* Al4AsPSb2 [Fmm2, no. 42]: DFT-PBE computed bandgap 0.85 eV
* SrCaHf2O6 [P4/mmm]: HSE06@PBE computed bandgap 5.52 eV